Formula, Symmetry, System, Theory, Remark, Result
cubic Al, Fm-3m, "constant hydrostatic P = 8 GPa, tension ∥ [100], other σij relaxed, σ and ε referenced to the state under P alone", r2SCAN, -, true tensile stress (at 1% tensile strain) 1.36 GPa; true tensile stress (at 2.5% tensile strain) 3.33 GPa; true tensile stress (at 5% tensile strain) 6.38 GPa; true tensile stress (at 7.5% tensile strain) 9.21 GPa; true tensile stress (at 10% tensile strain) 11.8 GPa; true tensile stress (at 12.5% tensile strain) 14.0 GPa
B in-diffusion at Si-terminated CoSi2(111), -, "2.0 B nm⁻², initial state: lowest-energy site ≤ 2.58 Å deep, final state: lowest-energy site 2.58–5.16 Å deep", r2SCAN+rVV10 on rescaled rev-vdW-DF2 geometries, "not checked against measurements; the thin clean slab is slightly more stable with its upper planes slid; metastable, as a structure with a displaced host atom lies over 1 eV lower", overall barrier (without zero-point energy) 0.56 eV